Simulation summary

## gaseous HfMeF3, name: trifluoro(methyl)hafnium
CCSD(T)//ωB97X-D3(BJ) results
remark: not checked against measurements
vertical ionization energy: 10.96 eV
adiabatic ionization energy: 10.00 eV
adiabatic electron affinity: 0.14 eV
anion vertical detachment energy: 1.50 eV

## pristine W(110), reaction triazole → C2H2N3* + H* (by N-H scission; triazole = 1,2,4-triazole), surface cell area 1.13 nm²
r2SCAN+rVV10 results
remark: this method missed its lab check on barriers
activation barrier (from the adsorbed state): 1.23 eV
transition-state energy (relative to the separated reactants): -1.34 eV

## surface reaction CHNH2_ads → CNH2_ads + H_ads on CoAl(110), Al/Co termination
optB88-vdW//rev-vdW-DF2 results
remark: not checked against measurements
reaction energy (each species adsorbed separately): -0.97 eV

## amorphous oxide with a metal composition of In:Ga:Zn = 3:1:1, In atom (bonded to 5 O at 2.05 to 2.29 Å), undefected host, quenched structure no. 1
DFT (r2SCAN) results
remark: such values missed their lab check, which had only other elements; a learned potential made the glass
quadrupole coupling C_Q of ¹¹⁵In: 153 MHz
field-gradient asymmetry η: 0.29

## CHC* on Ru(0001), supercell area of 1.02 nm²
r2SCAN+rVV10//rev-vdW-DF2 results
remark: at best metastable in rev-vdW-DF2; a forced packing, past saturation
mean formation energy per adsorbate (10.8 per nm², against CH4(g) and H2(g)): 3.73 eV

## monoclinic HfO2 (P21/c) with compensating vacancies on 1.56% of the O sites and 6.25 cat.% Y successively filling adjacent cation planes perpendicular to the b axis of the polar phase, σ = 0, Hf30Y2O63 supercell
r2SCAN+rVV10 results
mean Bader charge of Y: 2.23 e
mean Bader charge of Hf: 2.72 e
mean Bader charge of O: -1.36 e

## InN (10-10) surface, otherwise clean, reaction Mg(C5H5)2(g) + NH2* → NH(MgC5H5)* + C5H6(g) (exchange with a surface group; the two bonds swap partners) at a surface In atom, N-H at a neighbouring site, 1.61 nm² periodic surface cell
r2SCAN+rVV10 results
remark: the surface rearranged as it relaxed
length of the new Mg-N bond in the product: 2.09 Å

## beta-silicon nitride (P6_3/m, hexagonal), nitrogen–silicon divacancy, N site with 3 Si ligands, mean bond length 1.73 Å, net spin moment 2 μB when the charge is +1 and 1 μB when it is 0
HISS results
mass-weighted displacement ΔQ between the charge states (+1/0): 1.41 amu^½ Å
largest displacement of an atom between the charge states (+1/0): 0.23 Å

## adsorbate reaction HCl* + O* ⟶ OH* + Cl* on the (111) surface of rhodium
rev-vdW-DF2 results
remark: not checked against measurements
reaction energy (each species adsorbed separately): -1.23 eV

## gas-phase reaction TaF4(OEt) → TaF3(OEt) + F
PBE0-D3(BJ) results
Ta-F distance to the leaving ligand in the reactant: 1.890 Å
total Wiberg-Mayer bond order to the leaving ligand: 0.76
relaxed force constant of the bond that breaks: 405 N/m
Bader charge on the leaving ligand in the reactant: -0.69 e
electronic dissociation energy to unrelaxed fragments: 687 kJ/mol

## wurtzite ZnO (P63mc), Si on Zn's site next to a vacancy of Zn, charge +1, spin 1/2, about C1 symmetry
PBEsol on HSE06 geometries results
net spin on all the O atoms: 0.87 electrons
net spin on all the Si atoms: 0.00 electrons
net spin on all the Zn atoms: 0.13 electrons

## Pbcn-phase HfO2 with La substituting 12.5% of the cations, compensated by O vacancies at 3.12% of O sites, σ = 0, single SQS configuration, Hf28La4O62
r2SCAN+rVV10 results
mean Bader charge of La: 2.15 e
mean Bader charge of Hf: 2.72 e
mean Bader charge of O: -1.37 e

## amorphous oxide with a metal composition of In:Ga:Zn = 3:2:1, O atom (bonded to 1 In, 1 Ga and 1 Zn; 3.19 Å from the defect) at an O vacancy holding two H (charge +2; as one H on metal and a hydroxyl; the missing O was bonded to 2 In and 1 Zn; nearest metals In at 1.9 Å, Zn at 2.3 Å, In at 2.6 Å, Ga at 2.9 Å and Ga at 3.3 Å)
DFT (r2SCAN) results
remark: such values missed their lab check; a learned potential made the glass
quadrupole coupling C_Q of ¹⁷O: 4.00 MHz
field-gradient asymmetry η: 0.60

## LaAuBi2 (P4/nmm), r2SCAN structure
r2SCAN + Boltzmann transport with a constant mean free path results
remark: this method missed its lab check; without dispersion, so weakly bound layers or chains may lie too far apart; may not be converged; the bands' parts of the mean Hall coefficient nearly cancel, so unequal scattering could change even its sign; so anisotropic that a polycrystal's value can lie far from the mean
apparent carrier density from the size of the mean Hall coefficient at 295 K: 5.99 ×10²² cm⁻³
Hall mobility at 295 K per nm of mean free path: 0.476 cm²/(V s)

## V_C near the interface of SiO2 on the polar faces of 4H-SiC, z = 0.6 Å on the 4H-SiC side of interface 2 (C-face (000-1) 4H-SiC against SiO2), bonded to 4 Si atoms
HISS results
remark: one site in one model; shallow levels aren't counted; the defect moves or rebonds away from this site
stable charge with the Fermi level at the VBM of 4H-SiC: 2 e
stable charge with the Fermi level at the CBM of 4H-SiC: -2 e

## gas-phase reaction GeH2(CO) → GeH2 + CO
PBE0-D3(BJ) results
remark: not checked against measurements
bond dissociation enthalpy at 298 K: 93.3 kJ/mol
reaction entropy at 298 K and 1 bar: 130 J/(mol K)